Q: What does LAK on r2SCAN geometries give for amorphous indium gallium zinc oxide with an atomic ratio of In:Ga:Zn = 2:1:2 (without defects) (remark: such values missed their lab check; a learned potential made the glass)?
A: The highest average absolute ⁶⁷Zn quadrupole coupling constant C_Q of 7 quenched models is 24.4 MHz, the 1σ scatter of the mean quadrupole coupling constant magnitude C_Q of ⁶⁷Zn over 7 quenched samples is 1.9 MHz, the mean size of the quadrupole coupling C_Q of ⁷¹Ga, mean over 7 quenched samples is 16.5 MHz, the average magnitude of the ⁷¹Ga quadrupole coupling constant C_Q, minimum of 7 quenched samples is 15.6 MHz, the average magnitude of the ⁷¹Ga quadrupole coupling constant C_Q, maximum of 7 quenched samples is 18.5 MHz and the 1σ inter-sample scatter of the mean ⁷¹Ga NQCC magnitude, C_Q, over 7 quenched models is 1.0 MHz.

Q: What does DFT-r2SCAN give for the 48 Zn atoms in a-Ga-Zn-O (cation ratio Ga:Zn = 1:2) (sample 5, generated by quenching, no defect introduced) (remark: such values missed their lab check; a learned potential made the glass)?
A: The average absolute nuclear quadrupole coupling constant C_Q of ⁶⁷Zn across all sites is 25.8 MHz, the average magnitude of C_Q(⁶⁷Zn) for the 3 Zn atoms bonded to 3 O is 54.0 MHz and the average magnitude of C_Q(⁶⁷Zn) for the 43 Zn atoms bonded to 4 O is 23.9 MHz.

Q: What does HSE06 on r2SCAN geometries give for amorphous indium gallium zinc oxide with an atomic ratio of In:Ga:Zn = 1:2:1 (without defects) (remark: such values missed their lab check; a learned potential made the glass)?
A: The highest average absolute ⁶⁷Zn quadrupole coupling constant C_Q of 8 quenched models is 27.0 MHz, the 1σ scatter of the mean quadrupole coupling constant magnitude C_Q of ⁶⁷Zn over 8 quenched samples is 2.7 MHz, the mean size of the quadrupole coupling C_Q of ⁷¹Ga, mean over 8 quenched samples is 16.9 MHz, the average magnitude of the ⁷¹Ga quadrupole coupling constant C_Q, minimum of 8 quenched samples is 14.9 MHz, the average magnitude of the ⁷¹Ga quadrupole coupling constant C_Q, maximum of 8 quenched samples is 18.3 MHz and the 1σ inter-sample scatter of the mean ⁷¹Ga NQCC magnitude, C_Q, over 8 quenched models is 1.2 MHz.

Q: What does HSE06 on r2SCAN geometries give for the 54 Zn atoms in a-In-Zn-O (cation ratio In:Zn = 1:3) (sample 6, generated by quenching, no defect introduced) (remark: such values missed their lab check; a learned potential made the glass)?
A: The average absolute nuclear quadrupole coupling constant C_Q of ⁶⁷Zn across all sites is 22.0 MHz, the average magnitude of C_Q(⁶⁷Zn) for the 49 Zn atoms bonded to 4 O is 20.6 MHz and the average magnitude of C_Q(⁶⁷Zn) for the 3 Zn atoms bonded to 5 O is 22.1 MHz.

Task: estimate the HSE06 on r2SCAN geometries result for the 14 Zn atoms in amorphous indium gallium zinc oxide with an atomic ratio of In:Ga:Zn = 3:1:1 (sample 5, generated by quenching, no defect introduced) (remark: such values missed their lab check; a learned potential made the glass).
Answer: average absolute nuclear quadrupole coupling constant C_Q of ⁶⁷Zn across all sites 25.2 MHz and average magnitude of C_Q(⁶⁷Zn) for the 12 Zn atoms bonded to 4 O 20.8 MHz